Computed values

| crystal | space group | functional | ΔH_f [eV atom⁻¹] |
|---|---|---|---|
| Fe2VO4 | R3m | r2SCAN meta-GGA | -1.94 |